{"formula": "4H-CSi", "case": "Zn atom occupying a C lattice site, substitutional site 2b, coordination number 4 with Si ligands, mean bond length at the site 1.88 Å", "xc": "HSE06", "emission bandwidth at 300 K for hole capture by a center of charge 0 [eV]": 0.40}
{"formula": "ferroelectric LiNbO3", "sg": "R3c, #161", "case": "W atom occupying a Li lattice site", "xc": "HSE06", "remark": "an unsure finite-size correction", "emission bandwidth at 300 K for hole capture by a center of charge +4 [eV]": 0.79}
{"formula": "BN", "sg": "F-43m, #216", "case": "interstitial Al", "xc": "DD-RSH-CAM", "remark": "a lower state may be missing; the guest may have taken a host atom's site; this method missed its lab check on levels", "emission bandwidth at 300 K for hole capture by a center of charge 0 [eV]": 0.86}
{"formula": "ordered In0.125Al0.875N", "sg": "Cm, #8", "case": "Ca atom occupying an Al lattice site, alloy with ordered site occupancy, 2a crystallographic site with 4 adjacent nitrogen atoms, 1.91 Å away on average", "xc": "HSE06", "remark": "not checked against measurements", "FWHM at 300 K of the luminescence from electron capture by a centre of charge 0 [eV]": 0.55}
{"formula": "α-Al2O3", "sg": "R-3c, #167", "case": "Sr atom occupying an Al lattice site", "xc": "HSE06", "remark": "a lower state may be missing; a charge may not be stable; not checked against measurements", "FWHM at 300 K of the luminescence from electron capture by a centre of charge 0 [eV]": 0.94}
{"formula": "sinoite (N2OSi2)", "case": "vanadium atom occupying a Si lattice site", "xc": "HSE06", "remark": "this method missed its lab check on levels", "emission bandwidth at 300 K for hole capture by a center of charge -1 [eV]": 0.75}
{"formula": "AlN", "case": "Cd atom occupying an Al lattice site", "xc": "DD-RSH-CAM", "remark": "this method missed its lab check on levels", "FWHM at 300 K of the luminescence from electron capture by a centre of charge 0 [eV]": 0.59}
{"formula": "cubic O3Y2", "sg": "Ia-3, #206", "case": "Ca atom occupying an Y lattice site, Wyckoff 8a site, 6-fold coordinated by O, mean neighbour distance 2.28 Å", "xc": "HSE06", "remark": "a lower state may be missing; a charge may not be stable; not checked against measurements", "FWHM at 300 K of the luminescence from electron capture by a centre of charge 0 [eV]": 0.68}